## α-cristobalite SiO2(101) with 4.9 Q³ silanols/nm², O atom (in C5H7NiO2; bonded to C and Ni; one of 2 alike) of the adsorbed product of the step O-H* + Ni(acac)2 → O-Ni(acac)* + Hacac, adsorption density 0.61 nm⁻²
PBEsol ΔSCF on r2SCAN+rVV10 geometries results
remark: not checked against measurements; the product may have lower forms
core-level O 1s binding-energy shift (relative to O bonded to C and Ni in gaseous Ni(acac)2): 0.35 eV